Calculations on NaGaGe in P63/mmc with r2SCAN yield a formation energy relative to the convex hull of 6 meV/atom, an E_coh of 2.81 eV atom⁻¹ and a mass per unit volume of 3.91 g/cm3.